## Ga2AlPN2 (space group P3m1, #156)
DFT-r2SCAN results
D_calc: 4.460 g/cm³
mean NN distance: 1.987 angstrom
lattice parameter a: 3.391 angstrom
c-axis lattice parameter: 8.427 angstrom
average N-site bond length (4 nearest neighbors): 2.015 angstrom

## HgTlAlSeTe3 (space group P1, #1)
DFT-r2SCAN results
formation energy: -0.38 eV/atom

## Hg3SSe2 (space group P3m1, #156)
DFT-PBEsol results
atomic volume: 27.7 A^3/atom

## LaFeCo2 (space group C2/m, #12)
SevenNet-0 (machine-learned potential) results
maximum phonon frequency at Γ (simulation cell): 240.4 cm⁻¹

## Ca4BiSeSI (space group I-4m2, #119)
HISS+SOC results
me*: 0.31 m_0

## LaScIn2O6 (space group R-3, #148)
SevenNet-l3i5 (machine-learned potential) results
Voigt–Reuss–Hill shear modulus: 50.64 GPa
VRH Young's modulus: 132.3 GPa
elastic tensor component C11: 208.2 GPa
elastic tensor component C12: 88.20 GPa
elastic tensor component C13: 64.59 GPa
elastic tensor component C33: 179.6 GPa

## ordered Sn0.5Ge2.5C (space group R3m, #160)
DFT-PBEsol results
formation energy: 0.52 eV/atom

## HfZr5Rh4Cu2 (space group I4mm, #107)
DFT-PBEsol results
longitudinal sound speed in the polycrystalline material: 4.801 km s⁻¹
transverse acoustic velocity vT in polycrystalline form: 2.100 km s⁻¹
elastic Debye temperature θD: 274.4 K

## TaNb2P5 (space group Cmc21, #36)
PET-OMat-S (machine-learned potential) results
remark: without LO-TO splitting
ω_max(Γ): 451 cm⁻¹

## ZrPtPdZn (space group F-43m)
SevenNet-0 (machine-learned potential) results
atomic volume: 16.9 A^3/atom

## TeSe3O8 (space group C2, #5)
DFT-r2SCAN results
D_calc: 4.693 g/cm³
mean NN distance: 1.726 angstrom
lattice parameter a: 7.035 angstrom
lattice parameter b: 6.874 angstrom
c-axis lattice parameter: 7.211 angstrom
angle β between the conventional lattice vectors a and c: 92.14 deg

## NiGa2Al6 (space group P-62m)
DFT-PBEsol results
N(E) within ~0.2 eV of EF: 0.226 states/eV per atom